Simulation summary

[DFT (r2SCAN)] Cs3Rb2AuBiSb in R3m: effective mass of electrons = 0.20 m_e
[DFT (LDA)] LiCuHPS4 in P1 (remark: doubtful): effective mass of electrons = 0.70 m_e
[DFT-PBEsol] MgCd2CuO4 in Cmmm (remark: doubtful: the gap is so narrow that the bands may be inverted): effective mass of electrons = 2.56 m_e
[PBEsol+D3(BJ)] Sn2Si3GeSe12 in P1: effective mass of electrons = 0.44 m_e
[DFT-PBEsol] Li4HfTi3Rh4Pb4 in P-43m: effective mass of electrons = 1.05 m_e
[PBEsol+D3(BJ)] Li2TeCl6 in P-31m, atomically thin sheet, 2-layer: effective mass of electrons = 1.22 m_e
[DFT-PBEsol] MgCdZn2O4 in I-4m2 (remark: doubtful: the gap is so narrow that the bands may be inverted): effective mass of electrons = 0.20 m_e
[DFT (r2SCAN)] Sn3SiGe4C8 in Fmm2: effective mass of electrons = 0.36 m_e
[DFT (LDA)] ZrRhAs in F-43m: effective mass of electrons = 1.26 m_e
[DFT (r2SCAN)] Y3NbO7 in C2221: effective mass of electrons = 1.17 m_e
[DFT-PBEsol] YScAl4N6 in Pm: effective mass of electrons = 0.32 m_e
[r2SCAN+D4] CaMg5As4 in P-3m1: effective mass of electrons = 0.38 m_e